Computed values

According to r2SCAN, ordered In0.8Al0.2N (I-4m2, No. 119) (remark: without LO-TO splitting) has a highest Γ-point phonon frequency of 661 1/cm.
According to MACE-MPA-0 (machine-learned potential), MgAg2SnTe4 (I-4, No. 82) (+1.2% uniaxial strain along [100]) (remark: without LO-TO splitting) has a highest Γ-point phonon frequency of 216 1/cm.
According to PET-OMat-S (machine-learned potential), ZrRuRhGa (F-43m) (remark: without LO-TO splitting) has a highest Γ-point phonon frequency of 207 1/cm.
According to PBEsol, Sn3Ge4C (P3m1, No. 156) (-1% uniaxial strain along [0001]) (remark: without LO-TO splitting) has a highest Γ-point phonon frequency of 567 1/cm.
According to LDA, AuAlSe2 (P42/m, No. 84) (remark: without LO-TO splitting) has a highest Γ-point phonon frequency of 424 1/cm.
At the rVV10 level, Mo4Se3 (R-3m, No. 166) (remark: without LO-TO splitting) shows a highest Γ-point phonon frequency of 327 1/cm.
According to r2SCAN, ordered Sn0.8Ge0.2Se (R-3m, No. 166) (remark: without LO-TO splitting) has a highest Γ-point phonon frequency of 165 1/cm.
According to PBEsol, Li2InGaSe4 (I-4, No. 82) (+2% uniaxial strain along [001]) (remark: without LO-TO splitting) has a highest Γ-point phonon frequency of 361 1/cm.
At the PET-MAD-S 1.6 (machine-learned potential) level, Cu3Sn (Pm-3m) (remark: without LO-TO splitting) shows a highest Γ-point phonon frequency of 198 1/cm.
According to HISS, YPt2NiB (P4/mmm, No. 123) (remark: without LO-TO splitting) has a highest Γ-point phonon frequency of 485 1/cm.
According to r²SCAN+D3(BJ), CaY2O4 (Fd-3m, No. 227) (remark: without LO-TO splitting) has a highest Γ-point phonon frequency of 567 1/cm.
At the PBEsol level, Cs4ZnP2 (R-3m, No. 166) (+1.6% biaxial strain in the (0001) plane) (remark: without LO-TO splitting) shows a highest Γ-point phonon frequency of 409 1/cm.